At the GGA-PBE level, the (110) facet of cubic LiRuGa2 intermetallic in Fm-3m, #225 (film 6.4 angstroms in thickness) shows a mean density of states in a window of roughly ±0.2 eV centred on EF of 0.551 states/eV per atom.

According to GGA-PBEsol, a 2D sheet of iron cobalt telluride FeCoTe2 (biaxial strain ε∥ = +0.75%) (remark: doubtful) has a cell parameter a of 3.791 angstrom and a vertical height h between the lowest and highest atoms of 3.148 angstrom.

At the r²SCAN level, a 2D sheet of hafnium tin platinum sulfide HfSnPt2S8 shows a ΔHf of -0.74 eV atom⁻¹.

At the DFT-LDA level, orthorhombic potassium silver tantalum sulfide K2AgTaS4 (010) in Fddd, #70 (film 6.8 angstroms in thickness) shows a calculated bandgap of 2.33 eV.

At the PET-OMAD-S (machine-learned potential) level, monoclinic hafnium titanium niobium nitride HfTiNbN3 in C2, #5 shows a cell volume per atom of 10.5 Å³ per atom.

At the rSCAN level, a neutral missing Si atom (site 5 of 5) in rhombohedral Ge7Si5 in R3, #146 (supercell of 24 atoms, under germanium-rich conditions) (remark: doubtful: it includes the strain energy of another functional's geometry) shows a defect formation energy of 2.98 eV.

At the GGA-PBEsol level, hexagonal CNb2P (11-20) in P63/mmc, #194 (film 8.2 angstroms in thickness) shows a surface energy of 2.79 J/m2.

At the GGA-PBEsol level, monoclinic cesium potassium rubidium sulfide Cs2KRbS6 in Cm, #8 shows a cell volume per atom of 30.3 Å³ per atom.

According to r²SCAN, a neutral Te vacancy in alpha-MnTe in P63/mmc (36-atom cell, Mn-rich) (remark: doubtful: it includes the strain energy of another functional's geometry) has a defect formation energy of 2.30 eV.

According to GGA-PBE, orthorhombic cobalt ditelluride (010) in Pnnm, #58 (film 9.4 angstroms in thickness) (remark: doubtful) has a net magnetic moment μ of 0.04 μB/atom.

According to GGA-PBEsol, a (110) surface slab of wolfram (~9 Å thick, outermost W replaced by Mo) has a workfunction of 4.71 eV.

According to revPBE, the (11-20) surface of BaCaGa4P4 in P-3m1 (3.9 Å film) has an IP of 2.92 eV.